Simulation summary

V3W5Cu2 in P4/nmm | r2SCAN | average volume per atom: 14.2 Å3/atom
Mo4C in No. 123 | r2SCAN | average volume per atom: 13.8 Å3/atom
GaAlO3 in No. 161 | r2SCANh | average volume per atom: 9.0 Å3/atom
Pt2IrO6 in Pnnm | r2SCAN | average volume per atom: 10.7 Å3/atom
CrAgAl2 in No. 99 | r2SCAN | average volume per atom: 15.5 Å3/atom
AlMo3O6 in No. 1 | r2SCAN | average volume per atom: 11.4 Å3/atom
WSb2Se5 in No. 5 | r2SCAN+rVV10 | average volume per atom: 25.8 Å3/atom
Ba3V4Ag3 in Pmma | r2SCAN | average volume per atom: 26.8 Å3/atom